Computed values

formula & symmetry & system & method & remark & E$_{b}$(solute–vacancy), with E$_{b}$ > 0 for attraction [eV] \\
\hline
Ru$_{2}$Al$_{3}$ & I4/mmm, No. 139 & vacancy-mediated Y diffusion, occupying the Al lattice site, associated with a missing Al atom & PBEsol on r2SCAN geometries & not checked against measurements & 0.38 \\